Q: What does r2SCAN give for BiNiMg4 (C2/c)?
A: The interband ε2 (0.5 eV) is 36, the interband ε2 (0.75 eV) is 31, the interband ε2 (1 eV) is 31, the interband ε2 (1.25 eV) is 29, the interband ε2 (1.5 eV) is 28 and the interband ε2 (2 eV) is 24.

Q: What does r2SCAN give for AuPt2Ni (R-3m)?
A: The magnetic moment is 0.39 μB/atom.

Q: What does r2SCAN give for Fe5RuAl6 (P2/m)?
A: The states at the Fermi level is 0.36 per eV per atom.

Q: What does r2SCAN shifted to the HSE06 gap give for CuP2O6 (C2/c)?
A: The refractive index at long wavelengths is 1.61, the electronic permittivity is 2.61, the refractive index at 589 nm is 1.63, the birefringence at long wavelengths is 0.086, the birefringence at 589 nm is 0.096 and the Abbe number is 60.

Q: What does r2SCAN+rVV10 give for C22H40N6NiO2 (P-1)?
A: The energy above hull is 91 meV/atom, the cohesive energy is 4.47 eV/atom and the density is 1.45 g/cm³.

Task: estimate the r2SCAN result for Sn3GaIr4Y2 (P-4m2).
Answer: plasma frequency 3.72 eV, rms Fermi velocity 4.11 ×10⁵ m/s, resistivity times mean free path 16.3 ×10⁻¹⁶ Ω m², lowest plasma frequency 2.84 eV, highest plasma frequency 4.09 eV and resistivity times mean free path along best axis 14.2 ×10⁻¹⁶ Ω m²

Task: estimate the r2SCAN+rVV10 result for Bi2Au4Ba3 (C2/m).
Answer: mean Bader basin volume (Ba) 27.4 Å³, mean Bader basin volume (Au) 30.6 Å³ and mean Bader basin volume (Bi) 36.4 Å³

Task: estimate the r2SCAN result for La5As2O10Cl (C2/m).
Answer: mean Bader basin volume (La) 19.1 Å³, mean Bader basin volume (As) 15.3 Å³, mean Bader basin volume (O) 14.7 Å³ and mean Bader basin volume (Cl) 29.8 Å³

Task: estimate the r2SCAN result for Ta3AgO8 (Ibam).
Answer: volume 11.1 Å³/atom

Task: estimate the r2SCAN+rVV10 result for Pr5CuBi3 (P63/mcm).
Answer: electrons per atom (filled shells, Bi 6p) 3.6 and band centre from the Fermi level (filled shells, Bi 6p) -2.49 eV

Task: estimate the r2SCAN result for AgPtHf (P4/nmm).
Answer: unscreened plasma energy of free electrons 4.42 eV, least unscreened plasma energy over polarisations 3.64 eV, lowest plasmon 11.60 eV, sunlight absorbed by an opaque piece 53 %, daylight through a 10 nm film 27 % and width of hyperbolic range 0.00 eV

Task: estimate the r2SCAN result for Rb2AgMg2F7 (I4/mmm).
Answer: energy above hull 33 meV/atom, cohesive energy 4.27 eV/atom and density 4.44 g/cm³